Simulation summary

At the r²SCAN level, In3Ga2P2Sb3 in C2 (remark: without LO-TO splitting) shows a top optical phonon of 332 cm⁻¹.
At the optB86b-vdW+SOC level, RuCuAl in P4/nmm shows a computed band gap of 0.00 eV.
According to HSE06, V6CoSe2 in P-62m has a computed band gap of 0.00 eV.
At the PET-OMAD-S (machine-learned potential) level, WVPd4 in P4/mmm shows a volume of 14.4 Å³ per atom.
According to PBEsol, In4N2PAs in P-42m (remark: metallic, and in good metals electrons carry most of the heat; the lattice part leaves out scattering by electrons, so may be too high) has a lowest optical phonon at the zone centre (negative if imaginary) of 66.53 cm⁻¹, a mean lattice thermal conductivity at 300 K of 15.51 W/(m K), a lattice thermal conductivity across the c axis at 300 K of 16.84 W/(m K), a lattice thermal conductivity along the c axis at 300 K of 12.86 W/(m K) and a mean lattice thermal conductivity at 300 K with a single isotope of each element of 15.54 W/(m K).
According to r²SCAN+rVV10, InGeTe in R-3m has a volume of 31.1 Å³ per atom.
At the r²SCAN level, Ba2CaPbSe4 in P2/m (on the lattice of Ba2CaPbTe4) shows a lowest optical phonon at the zone centre (negative if imaginary) of -43.04 cm⁻¹, a mean electronic relative permittivity of 5.793 and a long-wavelength refractive index (mean over directions) of 2.407.
According to PBEsol, Ca2IrH5 in I4mm (on the lattice of Sr2IrH5) has a computed smallest direct gap of 0.764 eV.
At the r²SCAN+D3(BJ)-ATM level, Na3WO3F3 in R3 (+2.4% uniaxial strain along [0001]) shows a volume of 13.2 Å³ per atom.
As measured, unstrained GeO2 (rutile, P42/mnm) has a band gap of 4.68 eV. According to evGW@r²SCAN, β-cristobalite-type germanium(IV) oxide in I-42d (+1% biaxial strain in the (001) plane) has a computed smallest direct gap of 8.150 eV.
According to HSE06, Al4BSb5 in Imm2 has a computed smallest direct gap of 1.057 eV and a hole mass (harmonic mean over directions) of 0.179 m_e.
According to SG4, Be3CdSe2Te2 in Fmm2 has a longitudinal speed of sound in a polycrystal of 4.462 km/s, a transverse speed of sound in a polycrystal of 2.465 km/s and an elastic Debye temperature of 292.7 K.
According to HSE06, ordered Cd0.25Zn0.75Se0.75Te0.25 in Pmm2 (-1.2% uniaxial strain along [010]) (remark: without LO-TO splitting) has a top optical phonon of 224 cm⁻¹.
At the r²SCAN+rVV10 level, Co4Ni3Pt3Cu2 in I4/mmm shows an energy of formation of -0.10 eV per atom.
According to PET-OMAD-S (machine-learned potential), BaMg2As2 in Fddd has a volume of 27.1 Å³ per atom.
At the r²SCAN level, Pd2Au8InSn in P-1 shows a computed band gap of 0.00 eV.
According to optB86b-vdW, MoRh2Zn in Pmmm has an energy of formation of -0.24 eV per atom.
At the r²SCAN level, ordered Sn0.5Ge0.5 in Cmc21 shows a volume of 28.0 Å³ per atom.
According to HSE06, CaLaCd2 in Fm-3m has a computed band gap of 0.00 eV.
According to r²SCAN, Ta2Pd in P4/nmm (+0.75% shear strain between [001] and [100]) has a mean distance to the nearest neighbour of 2.744 Å, a shortest distance from Ta to its first shell of neighbours of 2.708 Å and a longest distance from Ta to its first shell of neighbours of 3.296 Å.
According to PBEsol, GaAlNP in P3m1 (on the lattice of GaAlNAs) has a lowest optical phonon at the zone centre (negative if imaginary) of 73.75 cm⁻¹.
At the HSE06 level, Sc2NaCuO4 in R-3m (2 + 2 superlattice) shows an energy of formation of -2.66 eV per atom.
According to PBEsol, In2GaAuO6 in P-1 (on the lattice of ScIn2AuO6) has a lowest optical phonon at the zone centre (negative if imaginary) of 65.05 cm⁻¹, a mean electronic relative permittivity of 6.357 and a long-wavelength refractive index (mean over directions) of 2.521.
At the HSE06 level, ordered Al1.25Ga0.75O3 in P1 (remark: doubtful: the cell isn't fully relaxed) shows a computed band gap of 5.92 eV.